Cr2Rh6Pd [C2/m] by r²SCAN → average Cr Bader charge 1.01 e, average Rh Bader charge -0.28 e, average Pd Bader charge -0.36 e
Cs$_{2}$F$_{7}$Nb [C2/c, No. 15] by r²SCAN → average Cs Bader charge 0.94 e, average Nb Bader charge 3.15 e, average F Bader charge -0.72 e
Ac2AgIn3 [Cm] by r²SCAN → average Ac Bader charge 1.51 e, average Ag Bader charge -0.86 e, average In Bader charge -0.72 e
Ba3PtAs [P21/c] by r²SCAN+rVV10 → average Ba Bader charge 1.15 e, average Pt Bader charge -1.60 e, average As Bader charge -1.85 e
AgLaYZn [P4mm, No. 99] by r²SCAN → average La Bader charge 1.17 e, average Y Bader charge 1.53 e, average Ag Bader charge -1.39 e, average Zn Bader charge -1.32 e
F$_{4}$SrV [C2/c, No. 15] by r²SCAN+U → average Sr Bader charge 1.73 e, average V Bader charge 1.62 e, average F Bader charge -0.84 e
ZrFeIr4Zn2 [P4/mmm] by r²SCAN → average Zr Bader charge 1.81 e, average Fe Bader charge 0.87 e, average Ir Bader charge -0.93 e, average Zn Bader charge 0.51 e
CaSb$_{2}$Sn$_{2}$ [R$\bar{3}$m, No. 166] by r²SCAN+rVV10 → average Ca Bader charge 1.41 e, average Sn Bader charge 0.34 e, average Sb Bader charge -1.05 e
Cl$_{3}$H$_{6}$N$_{3}$ORu [P2$_{1}$/c, No. 14] by r²SCAN+rVV10 → average Ru Bader charge 1.46 e, average O Bader charge -0.36 e, average N Bader charge -0.68 e, average H Bader charge 0.45 e, average Cl Bader charge -0.59 e
CaSi$_{2}$Zn$_{2}$ [P4/nmm, No. 129] by r²SCAN → average Ca Bader charge 1.41 e, average Zn Bader charge -0.03 e, average Si Bader charge -0.67 e
Ag$_{3}$Mn$_{3}$S$_{8}$V [R$\bar{3}$m, No. 166] by r²SCAN → average Ag Bader charge 0.55 e, average Mn Bader charge 1.33 e, average V Bader charge 1.59 e, average S Bader charge -0.90 e
Hg$_{6}$NaTl [P4/mmm, No. 123] by r²SCAN → average Na Bader charge 0.83 e, average Hg Bader charge -0.19 e, average Tl Bader charge 0.31 e
Br$_{6}$Cs$_{2}$NiRb [P$\bar{3}$m1, No. 164] by r²SCAN+U+rVV10 → average Cs Bader charge 0.85 e, average Rb Bader charge 0.84 e, average Ni Bader charge 1.00 e, average Br Bader charge -0.59 e
Ag$_{2}$AuGe [C2/c, No. 15] by r²SCAN → average Ag Bader charge 0.10 e, average Au Bader charge -0.47 e, average Ge Bader charge 0.28 e
Al$_{4}$AuGe$_{2}$Sr [R$\bar{3}$m, No. 166] by r²SCAN → average Sr Bader charge 1.38 e, average Au Bader charge -3.81 e, average Al Bader charge 1.81 e, average Ge Bader charge -2.40 e
HfPr$_{3}$S$_{8}$Tl$_{3}$ [R$\bar{3}$m, No. 166] by r²SCAN+rVV10 → average Tl Bader charge 0.64 e, average Pr Bader charge 1.95 e, average Hf Bader charge 2.27 e, average S Bader charge -1.25 e